Simulation summary

| crystal | case | method | remark | mass-weighted displacement ΔQ between the charge states (-4/-5) [amu^½ Å] | largest displacement of an atom between the charge states (-4/-5) [Å] |
|---|---|---|---|---|---|
| ferroelectric orthorhombic hafnia | Ta substitutional on Hf, overall spin moment 1 μB when the defect charge is -4, 0 μB when it is -5 | HISS | an unsure charge correction | 2.65 | 0.14 |